Computed values

Compound	Case	Theory	Remark	Highest stable charge state q$_{max}$ [e]	Lowest stable charge state q$_{min}$ [e]
rhombohedral perovskite AlLaO$_{3}$	$\mathrm{Mg_{Al}}$ defect	HSE06	shallow levels aren't counted	2	-1